DFT results

Within HSE06 on r²SCAN geometries, a Ga atom (neighbours O at 1.81, 1.85 and 1.88 Å; nearest metal Ga at 2.55 Å; 1.89 Å from the defect) with the most spin in its sphere at an O vacancy (charge +1; the missing O was bonded to 3 Ga; nearest metals Ga at 1.9 Å, Ga at 1.9 Å, Ga at 2.2 Å, Ga at 2.9 Å and Zn at 3.4 Å) in melt-quenched amorphous InGaZnO4 (quench rate 3 K/ps) (remark: a learned potential made the glass; this form is never the stable one in HSE06) is found to have a s contribution to the local spin moment in the PAW sphere of 0.077 electrons, an on-site p spin magnetisation within the PAW radius of 0.125 electrons and a d contribution to the atomic spin moment inside the PAW sphere of 0.017 electrons.